Task: estimate the harmonic transition-state theory on optB88-vdW//rev-vdW-DF2 result for the reaction Ir(CH3CH(CH2)CH3)(CO)3* → Ir(CH3C(CH2)CH3)(CO)3* + H* on Al/Ir-terminated IrAl(110) (remark: the same calculation in rev-vdW-DF2 missed its lab check on barriers; further bonds break past the saddle).
Answer: log10(k<sub>1</sub>/s⁻¹), forward step, T = 200 °C 7.6, log10(k<sub>1</sub>/s⁻¹), forward step, T = 300 °C 8.6, log10(k<sub>1</sub>/s⁻¹), forward step, T = 400 °C 9.3 and log10 of the reverse rate constant in s⁻¹ at 300 °C, per site at unit coverages 5.6

Task: estimate the rev-vdW-DF2 result for the reaction HCHO* → HCO* + H* on Cu(111) (remark: not checked against measurements).
Answer: reaction energy relative to isolated adsorbed species, without coadsorbate interactions 0.26 eV

Q: What does r2SCAN + T-matrix and Boltzmann transport give for interstitial Li in zinc-blende BP (F-43m) (charge +1, no free-carrier scattering, 1e20 defects/cm³) (remark: this method missed its lab check on dopants that give free carriers)?
A: The κ<sub>lat</sub> at 300 K with defect-induced IFC changes alone (defect mass set to zero) is 376 W m-1 K-1.

Task: estimate the r2SCAN+rVV10 result for VCp2 adsorbed on hydroxylated α-Al2O3(0001), with 15.3 bridging OH per nm² (intact molecule, surface coverage 0.73 nm^-2).
Answer: shortest nonbonded distance from V of the adsorbed species to H of the substrate surface 3.08 Å

Q: What does B2GP-PLYP-D3(BJ)//ωB97X-D3(BJ) give for the gas-phase dissociation TiCpCl2 → TiCpCl + Cl (remark: not checked against measurements)?
A: The ΔE<sub>diss</sub>(0 K) is 4.49 eV.

Task: estimate the r2SCAN meta-GGA result for interstitial H near the pseudomorphic Al<sub>0.25</sub>Ga<sub>0.75</sub>N/GaN(0001) interface (N-face (000-1) GaN against Al<sub>0.25</sub>Ga<sub>0.75</sub>N, interface 2, 2.5 Å into the GaN, neighbours 1 N (charge +1) or 3 Ga (charge -1)) (remark: one site in one model; the same calculation in HSE06 missed its lab check).
Answer: U_eff (q = 0) -1.54 eV

Q: What does CCSD(T)//PBE0-D3(BJ) give for the gas-phase reaction SiCl4 + H2S → SiCl3(SH) + HCl (remark: not checked against measurements; the barrier from the reactants' complex may be much higher)?
A: The one-step barrier height in enthalpy at 298 K with respect to the free reactants is 169.1 kJ/mol.

Q: What does scalar-relativistic MP2 give for an isolated pair of neutral Cr atoms (lowest electronic state found, relative to the separate atoms) (remark: not checked against measurements; less sure, as one determinant describes the pair poorly; far from CCSD(T), as second order isn't enough)?
A: The V(r = 1.2 Å) is 1.427 eV, the V(r = 1.3 Å) is -8.854 eV and the V(r = 1.4 Å) is -15.53 eV.

Task: estimate the r2SCAN-D4//ωB97X-D3(BJ) result for electron ionization of gaseous Sb(NH<sub>2</sub>)<sub>3</sub> with neutral loss of Sb(NH<sub>2</sub>)<sub>2</sub> to leave NH<sub>2</sub>⁺ and 2 free electrons (remark: not checked against measurements).
Answer: thermochemical threshold E<sub>th</sub>(0 K) 13.82 eV

Q: What does r2SCAN on HSE06 geometries give for the C-Ge pair (C<sub>N</sub>–Ge<sub>Si</sub>) in β-trisilicon tetranitride (charge 0, spin 1/2, on the N site with 3 Si at a mean 1.73 Å, about Cs symmetry, nucleus: N with 3 Si at 1.73 Å, 2.88 Å from the atom with the most spin, mean of 2 alike) (remark: in a test radical the isotropic part was over 25% off the all-electron value)?
A: The ¹⁴N Fermi contact hyperfine constant is 2.45 MHz and the nitrogen-14 anisotropic hyperfine parameter (A∥ − a)/2 is 0.88 MHz.

Task: estimate the PBE0-D3(BJ)//ωB97X-D3(BJ) result for gaseous B(SH) (name: (sulfanyl)boron) (remark: not checked against measurements).
Answer: vertical ionization potential 9.08 eV, adiabatic ionization energy (AIE) 8.93 eV, EA (vertical) 0.34 eV, AEA 0.65 eV and vertical detachment energy of the anion 0.77 eV

Task: estimate the HSE06 on r2SCAN geometries result for an O vacancy (charge +1; the missing O was bonded to 2 In, 1 Ga and 1 Zn; nearest metals Ga at 2.0 Å, Zn at 2.5 Å, In at 2.7 Å, In at 3.1 Å and In at 3.6 Å) in amorphous InGaZnO_x (In/Ga/Zn molar ratio 3/2/1) (remark: not checked against measurements; a learned potential made the glass; it may ionize in a larger cell; this form is never the stable one in HSE06).
Answer: rms width of the whole ESR spectrum from In, Ga and H hyperfine coupling 90.9 mT, square root of the second central moment of the full EPR spectrum due to In, Ga and H hyperfine interactions without the nucleus contributing most 42.3 mT and spin-density participation ratio normalised to a cell of about 170 atoms 0.030

Task: estimate the r2SCAN meta-GGA result for Al<sub>0.75</sub>Sc<sub>0.25</sub>N (wurtzite), Ga content 8.33% of cation sites ((0001) film, +3% biaxial strain, Al<sub>32</sub>Sc<sub>12</sub>Ga<sub>4</sub>N<sub>48</sub> SQS cell, homogeneous polarization switching via the h-BN-like structure).
Answer: spontaneous polarisation along c, taken as half the switched charge 100.0 μC/cm²

Task: estimate the HISS result for H_i in a-In-Ga-O (In:Ga = 1:2) (180-atom supercell, sample 4, E<sub>F</sub> at the CBM, referenced to ½H<sub>2</sub>) (remark: a learned potential made the glass; not checked against measurements; includes a lasting rearrangement of the glass).
Answer: lowest formation energy over all sites for a hydroxyl next to two trapped electrons at charge -1 -0.21 eV

Q: What does optB88-vdW//rev-vdW-DF2 give for the conversion of C<sub>6</sub>H<sub>6</sub>* and O* to OH* and cyclic CCHCHCHCHCH* on molybdenum (111) (remark: the same calculation in rev-vdW-DF2 missed its lab check)?
A: The E<sub>act</sub> vs. separately adsorbed reactants is 1.25 eV.

Q: What does HSE06 on r2SCAN geometries give for an O atom (bonded to 2 In and 2 Ga; 3.64 Å from the defect) at interstitial H (charge -1; as H on metal; nearest metals In at 1.8 Å, In at 2.0 Å, Ga at 2.8 Å, In at 3.0 Å and Ga at 3.1 Å) in amorphous In-Ga oxide (In:Ga = 3:1) (remark: such values missed their lab check; a learned potential made the glass; usually not the lowest form at this charge)?
A: The ¹⁷O quadrupole coupling C_Q (eQV_zz/h) is -1.99 MHz.

Q: What does harmonic transition-state theory on RPBE//rev-vdW-DF2 give for the decomposition of surface-bound Al(N(CH<sub>3</sub>)<sub>3</sub>) to an adsorbed aluminum atom and adsorbed N(CH<sub>3</sub>)<sub>3</sub> on the nickel (111) surface?
A: The log10(k<sub>1</sub>/s⁻¹), forward step, T = 200 °C is 3.2, the log10(k<sub>1</sub>/s⁻¹), forward step, T = 300 °C is 5.0, the log10(k<sub>1</sub>/s⁻¹), forward step, T = 400 °C is 6.2 and the log10 of the reverse rate constant in s⁻¹ at 300 °C, per site at unit coverages is 12.1.

Task: estimate the rev-vdW-DF2 result for the reaction CHCHCHCCHCHO* → CHCHCHCCHCO* + H* on Ir(111) (remark: not checked against measurements).
Answer: reaction energy relative to isolated adsorbed species, without coadsorbate interactions -0.49 eV

Task: estimate the PBE0-D3(BJ)//ωB97X-D3(BJ) result for the gas-phase dissociative electron attachment e⁻ + Ge(OH)(dmap) → Ge(OH) + dmap⁻ (dmap: 1-dimethylamino-2-propoxo) (remark: not checked against measurements).
Answer: thermochemical threshold E<sub>th</sub>(0 K) 2.61 eV

Task: estimate the ωB97M-V//ωB97X-D3(BJ) result for the gas-phase ion-pair formation e⁻ + TaCl5(NCMe) → TaCl4(NCMe)⁺ + Cl⁻ + e⁻ (NCMe: acetonitrile) (remark: not checked against measurements).
Answer: thermochemical threshold E<sub>th</sub>(0 K) 6.45 eV

Task: estimate the HSE06 on r2SCAN geometries result for an In atom (neighbours O at 2.09, 2.11, 2.14, 2.17 and 2.21 Å; nearest metal Zn at 3.12 Å; 5.17 Å from the defect) at an O vacancy (charge +1; the missing O was bonded to 1 In, 1 Ga and 1 Zn; nearest metals In at 1.9 Å, Zn at 2.1 Å, Ga at 2.3 Å, In at 3.0 Å and In at 3.4 Å) in amorphous form of InGaZnO<sub>4</sub> (remark: not checked against measurements; a learned potential made the glass; it may ionize in a larger cell; this method's Ga and In couplings were 30 to 70% too small in two measured radicals; the isotropic part lacks core polarization; this form is never the stable one in HSE06).
Answer: isotropic ¹¹⁵In HFCC 103 MHz, smallest-magnitude principal value of the ¹¹⁵In hyperfine tensor 101 MHz, principal hyperfine parameter A<sub>ii</sub> of ¹¹⁵In (second largest in magnitude) 101 MHz and largest-magnitude principal value of the ¹¹⁵In hyperfine tensor 105 MHz

Q: What does B2GP-PLYP-D3(BJ)//ωB97X-D3(BJ) give for the gas-phase dissociative ionization e⁻ + AlH(NH3) → Al(NH3) + H⁺ + 2 e⁻ (remark: not checked against measurements; a structure keeps a stray imaginary mode)?
A: The thermochemical threshold E<sub>th</sub>(0 K) is 16.56 eV.

Q: What does DFT (PBEsol) give for Er-substituted polar orthorhombic ZrO<sub>2</sub> with Er on 6.25% of cation sites and 1.56% of the O sites vacant to compensate it ((111) layer strained biaxially by -2%, random alloy modelled by a single Zr<sub>30</sub>Er<sub>2</sub>O<sub>63</sub> SQS, no domain walls, long axis as 1 and polarization direction as 3, fluorite taken as the nonpolar reference) (remark: not checked against measurements)?
A: The stiffness matrix element C44 is 77 GPa, the stiffness matrix element C55 is 79 GPa and the stiffness matrix element C66 is 113 GPa.

Task: estimate the B2GP-PLYP-D3(BJ)//ωB97X-D3(BJ) result for gaseous ZrF4(AsH3) (name: (arsine)tetrafluorozirconium) (remark: not checked against measurements).
Answer: vertical ionization potential 11.39 eV, adiabatic ionization energy (cation is a weakly bound complex of fragments) 9.60 eV, AEA 0.36 eV and vertical detachment energy of the anion 1.29 eV